Ge₀.₈₇₅Sn₀.₁₂₅/Si₀.₄₀₆₂₅Ge₀.₅₉₃₇₅ interface grown on Ge(001)
functional: HSE06+SOC
CBM of Si₀.₄₀₆₂₅Ge₀.₅₉₃₇₅ relative to Ge₀.₈₇₅Sn₀.₁₂₅: -0.165 eV
VBM of Ge₀.₈₇₅Sn₀.₁₂₅ relative to Si₀.₄₀₆₂₅Ge₀.₅₉₃₇₅: 0.492 eV
computed bandgap of Si₀.₄₀₆₂₅Ge₀.₅₉₃₇₅: 0.710 eV

Si₀.₆₂₅Ge₀.₃₇₅/Si₀.₅Ge₀.₅ interface grown on Si(001)
functional: HSE06+SOC
CBM of Si₀.₅Ge₀.₅ relative to Si₀.₆₂₅Ge₀.₃₇₅: 0.0540 eV
VBM of Si₀.₆₂₅Ge₀.₃₇₅ relative to Si₀.₅Ge₀.₅: -0.129 eV
computed bandgap of Si₀.₆₂₅Ge₀.₃₇₅: 0.856 eV
computed bandgap of Si₀.₅Ge₀.₅: 0.781 eV

LaIn₀.₅Lu₀.₅O₃/Ba₀.₅Pb₀.₅ZrO₃ interface grown on LaSc₀.₇₅Lu₀.₂₅O₃(001)
functional: a dielectric-dependent hybrid+SOC
remark: this method failed a lab check: barrier for electrons
CBM of Ba₀.₅Pb₀.₅ZrO₃ relative to LaIn₀.₅Lu₀.₅O₃: -1.51 eV

Al₀.₅₆₂₅Ga₀.₄₃₇₅As/AlAs₀.₇₅P₀.₂₅ interface grown on GaAs(001)
functional: HSE06+SOC
CBM of AlAs₀.₇₅P₀.₂₅ relative to Al₀.₅₆₂₅Ga₀.₄₃₇₅As: -0.359 eV
VBM of Al₀.₅₆₂₅Ga₀.₄₃₇₅As relative to AlAs₀.₇₅P₀.₂₅: 0.343 eV
computed bandgap of Al₀.₅₆₂₅Ga₀.₄₃₇₅As: 1.96 eV
computed bandgap of AlAs₀.₇₅P₀.₂₅: 1.94 eV

Zn₀.₃₁₂₅Cd₀.₆₈₇₅Se/Hg₀.₂₅Zn₀.₂₅Cd₀.₄₃₇₅Mg₀.₀₆₂₅S₀.₃₇₅Se₀.₆₂₅ interface grown on InP(001)
functional: HSE06+SOC
CBM of Hg₀.₂₅Zn₀.₂₅Cd₀.₄₃₇₅Mg₀.₀₆₂₅S₀.₃₇₅Se₀.₆₂₅ relative to Zn₀.₃₁₂₅Cd₀.₆₈₇₅Se: -0.234 eV
VBM of Zn₀.₃₁₂₅Cd₀.₆₈₇₅Se relative to Hg₀.₂₅Zn₀.₂₅Cd₀.₄₃₇₅Mg₀.₀₆₂₅S₀.₃₇₅Se₀.₆₂₅: 0.0866 eV
computed bandgap of Zn₀.₃₁₂₅Cd₀.₆₈₇₅Se: 1.56 eV
computed bandgap of Hg₀.₂₅Zn₀.₂₅Cd₀.₄₃₇₅Mg₀.₀₆₂₅S₀.₃₇₅Se₀.₆₂₅: 1.41 eV

BaTiO3/Ba0.5Ca0.5TiO3 on Ba0.5Ca0.5TiO3(001)
functional: a dielectric-dependent hybrid+SOC
remark: this method failed a lab check: barrier for electrons
CBM of Ba₀.₅Ca₀.₅TiO₃ relative to BaTiO₃: 0.0755 eV

CdS/Hg₀.₃₁₂₅Mg₀.₆₈₇₅S₀.₅Se₀.₅ interface grown on InP(110)
functional: HSE06+SOC
CBM of Hg₀.₃₁₂₅Mg₀.₆₈₇₅S₀.₅Se₀.₅ relative to CdS: 0.171 eV
VBM of CdS relative to Hg₀.₃₁₂₅Mg₀.₆₈₇₅S₀.₅Se₀.₅: -0.0738 eV
computed bandgap of CdS: 2.09 eV
computed bandgap of Hg₀.₃₁₂₅Mg₀.₆₈₇₅S₀.₅Se₀.₅: 2.18 eV

InAs₀.₇₅Sb₀.₂₅/InAs interface grown on InAs₀.₇₅Sb₀.₂₅(001)
functional: HSE06+SOC
CBM of InAs relative to InAs₀.₇₅Sb₀.₂₅: -0.0670 eV
VBM of InAs₀.₇₅Sb₀.₂₅ relative to InAs: 0.137 eV
computed bandgap of InAs₀.₇₅Sb₀.₂₅: 0.0541 eV
computed bandgap of InAs: 0.124 eV

β-Ga₂O₃/β-AlIn₀.₅Ga₀.₅O₃ interface grown on β-AlIn₀.₅Ga₀.₅O₃(001)
functional: a dielectric-dependent hybrid+SOC
CBM of β-AlIn₀.₅Ga₀.₅O₃ relative to β-Ga₂O₃: 0.215 eV
computed bandgap of β-Ga₂O₃: 4.89 eV
computed bandgap of β-AlIn₀.₅Ga₀.₅O₃: 5.13 eV

SrZr₀.₅Ti₀.₅O₃/SrZr₀.₅Hf₀.₅O₃ interface grown on SrZr₀.₅Ti₀.₅O₃(001)
functional: a dielectric-dependent hybrid+SOC
remark: this method failed a lab check: barrier for electrons
CBM of SrZr₀.₅Hf₀.₅O₃ relative to SrZr₀.₅Ti₀.₅O₃: 1.21 eV

GaP/GaAs interface grown on GaAs₀.₂₅P₀.₇₅(110)
functional: HSE06+SOC
CBM of GaAs relative to GaP: -0.127 eV
VBM of GaP relative to GaAs: -0.680 eV
computed bandgap of GaP: 2.17 eV
computed bandgap of GaAs: 1.36 eV

GaAs/In₀.₂₅Al₀.₇₅As₀.₂₅P₀.₇₅ interface grown on In₀.₂₅Al₀.₇₅As₀.₂₅P₀.₇₅(001)
functional: HSE06+SOC
CBM of In₀.₂₅Al₀.₇₅As₀.₂₅P₀.₇₅ relative to GaAs: -0.0368 eV
VBM of GaAs relative to In₀.₂₅Al₀.₇₅As₀.₂₅P₀.₇₅: 0.746 eV
computed bandgap of GaAs: 1.34 eV
computed bandgap of In₀.₂₅Al₀.₇₅As₀.₂₅P₀.₇₅: 2.05 eV

ZnSe/In₀.₁₂₅Al₀.₂₅Ga₀.₆₂₅As interface grown on Ge(110)
functional: HSE06+SOC
remark: this method failed a lab check: barrier for electrons
CBM of In₀.₁₂₅Al₀.₂₅Ga₀.₆₂₅As relative to ZnSe: 0.0839 eV

AlAs0.0625P0.9375/Al0.8125Ga0.1875P on GaP(001)
functional: HSE06+SOC
CBM of Al₀.₈₁₂₅Ga₀.₁₈₇₅P relative to AlAs₀.₀₆₂₅P₀.₉₃₇₅: 0.118 eV
VBM of AlAs₀.₀₆₂₅P₀.₉₃₇₅ relative to Al₀.₈₁₂₅Ga₀.₁₈₇₅P: -0.0454 eV
computed bandgap of AlAs₀.₀₆₂₅P₀.₉₃₇₅: 2.14 eV
computed bandgap of Al₀.₈₁₂₅Ga₀.₁₈₇₅P: 2.21 eV

Al₀.₆₈₇₅Ga₀.₃₁₂₅As/GaAs₀.₉₃₇₅Sb₀.₀₆₂₅ interface grown on GaAs(001)
functional: HSE06+SOC
CBM of GaAs₀.₉₃₇₅Sb₀.₀₆₂₅ relative to Al₀.₆₈₇₅Ga₀.₃₁₂₅As: -0.308 eV
VBM of Al₀.₆₈₇₅Ga₀.₃₁₂₅As relative to GaAs₀.₉₃₇₅Sb₀.₀₆₂₅: -0.513 eV
computed bandgap of Al₀.₆₈₇₅Ga₀.₃₁₂₅As: 1.95 eV
computed bandgap of GaAs₀.₉₃₇₅Sb₀.₀₆₂₅: 1.13 eV

GaSb/In₀.₄₃₇₅Al₀.₁₈₇₅Ga₀.₃₇₅As₀.₄₃₇₅Sb₀.₅₆₂₅ interface grown on GaSb(001)
functional: HSE06+SOC
CBM of In₀.₄₃₇₅Al₀.₁₈₇₅Ga₀.₃₇₅As₀.₄₃₇₅Sb₀.₅₆₂₅ relative to GaSb: -0.299 eV
VBM of GaSb relative to In₀.₄₃₇₅Al₀.₁₈₇₅Ga₀.₃₇₅As₀.₄₃₇₅Sb₀.₅₆₂₅: 0.299 eV
computed bandgap of GaSb: 0.589 eV
computed bandgap of In₀.₄₃₇₅Al₀.₁₈₇₅Ga₀.₃₇₅As₀.₄₃₇₅Sb₀.₅₆₂₅: 0.589 eV